| compound | symmetry | functional | alloy formation enthalpy from the P63mc parent compounds H4PF and H4AsF [meV/atom] |
|---|---|---|---|
| H16As3PF4 | Cm | SevenNet-l3i5+D3(BJ) (machine-learned potential) | 0.170 |